Calculated properties

[PBE] β-potassium bismuth sulfide, (10-10) slab, t_film = 3.6 Å: E_surf = 0.40 J m-2
[r2SCAN] Al1 Co1 Cu1, (100) slab, about 7 Å thick, with tin in place of the outermost aluminum (remark: doubtful): WF = 4.47 eV
[PBE+D3(BJ)] In2 S1 Se1 [No. 160], free-standing 2D crystal, 1 monolayer (remark: doubtful): CBM depth below vacuum = 4.56 eV
[PBE] Al3 Pt2 [No. 164], (0001) slab, t_film = 10.5 Å: ⟨d_NN⟩ = 2.561 Å, distance between the top and bottom atomic planes of the slab = 8.747 Å, shortest nearest-neighbor distance = 2.519 Å
[HSE06] diamond cubic silicon, (001) slab, 5.4 Å slab, dangling bonds saturated with H: CBM depth below vacuum = 3.12 eV
[PBE] Ge3 N8 Si3 [No. 6]: cell parameter a = 7.866 Å, lattice parameter b = 3.014 Å, lattice constant c = 7.896 Å
[LDA] Ga1 In1 S2 [No. 187], point defect V_In^0, calculated in a cell of 32 atoms (remark: doubtful): total spin moment per cell = 0.448 μB, largest local spin magnetic moment μ_spin = 0.162 μB
[SevenNet-0 (machine-learned potential)] Ag1 In4 Ni1 [No. 97]: mean atomic volume = 21.2 Å³ per atom
[revTPSS] Al1 In1 Se2, free-standing 2D crystal (remark: doubtful: it includes the strain energy of another functional's geometry): E_form = -0.59 eV atom⁻¹
[PBEsol] Ta2TiC3 [P-3m1], Ge substituting for C (next to 6 Ta), 1 in 12: cell parameter a = 3.163 Å, lattice constant c = 7.718 Å, ⟨d_NN⟩ (dopant site, 6-fold coordination) = 2.427 Å, per-atom volume change ΔV/V_0 = 5.005 %
[LDA] Al2 As3 In1 [No. 36] (remark: doubtful: it includes the strain energy of another functional's geometry): alloy formation enthalpy from the P3m1 parent compounds InAs and AlAs = -1.804 meV atom⁻¹
[PET-OMAD-S (machine-learned potential)] InGa2Sb2Bi [P3m1]: G_H = 20.93 GPa, Hill-averaged Young's modulus = 53.98 GPa, elastic stiffness c11 = 74.35 GPa, elastic stiffness c12 = 29.14 GPa, elastic stiffness c13 = 23.62 GPa, elastic stiffness c33 = 82.67 GPa
[MACE-MPA-0+D3(BJ) (machine-learned potential)] Hf1 Se8 Zr3 [No. 164], free-standing 2D crystal, 3 ML: cleavage energy = 0.45 J m-2
[PET-OMat-S (machine-learned potential)] Ta2O5 [Cmmm], neutral Ta vacancy, 28-atom cell, Ta-rich: defect formation energy = 13.07 eV
[HSE06] InGaAlSb3 [P3m1], (11-20) surface, 6.7 Å film: CBM depth below vacuum = 4.54 eV
[PBEsol] NbIn3N4 [Pm-3m]: theoretical band gap = 0.00 eV
[BLYP] W2MoSi6 [Fmmm], neutral W vacancy, 27-atom cell: density of states N(E) averaged over approximately E_F ± 0.4 eV = 0.164 states/eV per atom
[r2SCAN+rVV10] S2 Sb2 Sn1 Te2 [No. 160] (remark: doubtful: so small a gap may close between the k-points): theoretical band gap = 0.06 eV
[AM05] Si1 Sn1 [No. 156], point defect Sb_Sn (site 1 of 3), site fraction 1/12: substitution energy E_sub = 0.62 eV
[r2SCAN+D3(BJ)-ATM] MgCd2Zn3O6 [C2]: theoretical band gap = 0.95 eV
[PBEsol] Hf4 N5 Ti1 [No. 139], point defect V_Hf^0 (site 2 of 2), calculated in a cell of 50 atoms: density of states N(E) averaged over approximately E_F ± 0.4 eV = 0.293 states/eV per atom
[revPBE+D3(BJ)] Ca5CdO6 [P2/m]: mean atomic volume = 13.7 Å³ per atom
[PBEsol] Al2 As4 In3 N1 [No. 160], (010) slab, t_film = 8.1 Å: ionisation energy = 5.18 eV
[r2SCAN] K1 Ni1 P1 S4 [No. 136], point defect V_Ni^0 (site 2 of 2), 28-atom supercell, referenced to the pure elements: defect formation energy = 2.33 eV
[LDA] Al1 As1 Ga1 P1 [No. 25], point defect V_Ga^0, 32-atom supercell, referenced to the pure elements (remark: doubtful: it includes the strain energy of another functional's geometry): defect formation energy = 4.24 eV
[PBE] tetragonal molybdenum digermanide, (101) slab, t_film = 15.5 Å: density of states N(E) averaged over approximately E_F ± 0.2 eV = 0.482 states/eV per atom
[PBEsol] Al1 Ga1 N2 [No. 31], point defect As_N (next to 1 Al and 3 Ga), site fraction 1/16: substitution energy E_sub = 3.83 eV
[HSE06@PBE] BeCdSn2P4 [I-4], (100) surface, 5.7 Å film: CBM depth below vacuum = 3.44 eV
[PBEsol] wurtzite GaN [P63mc], (11-20) surface, 4.8 Å film: E_surf = 1.96 J m-2
[r2SCAN] titanium orthosilicate [No. 3], point defect Sb_Ti (site 2 of 2), site fraction 1/6: total spin moment per cell = 1 μB, largest local spin magnetic moment μ_spin = 0.162 μB
[HSE06@PBE] 2H delafossite AuAlO2: theoretical largest gap near E_F = 1.672 eV, theoretical energy gap between occupied and unoccupied states = 1.672 eV
[HSE06] Pb4 Se5 Sn1 [No. 12], point defect V_Pb^0 (site 2 of 2), calculated in a cell of 30 atoms (remark: doubtful: the moment doesn't fit the electron count, so bands are partly filled on this k-mesh): theoretical largest gap near E_F = 0.466 eV, theoretical energy gap between occupied and unoccupied states = 0.000 eV, total spin moment per cell = 0.990 μB, largest local spin magnetic moment μ_spin = 0.081 μB